ωB97M-V/SMD//B3LYP-D4 with no outer waters predicts that [MoO(C₂H₄NO₂)(OH)₂(H₂O)](aq) (distorted octahedral, doublet, ligand bound by 1 amine N and 1 carboxyl O; ligand, in any protonation state: glycinate) has an intrinsic atomic orbital charge on Mo of 1.78 e, an intrinsic atomic orbital charge on the glycinate ligand of -0.49 e, a mean intrinsic atomic orbital charge per hydroxide ligand of -0.44 e, an intrinsic atomic orbital charge on the water ligand of 0.18 e, an intrinsic atomic orbital charge on the oxo ligand of -0.59 e and an intrinsic atomic orbital charge on the most positive H of 0.444 e.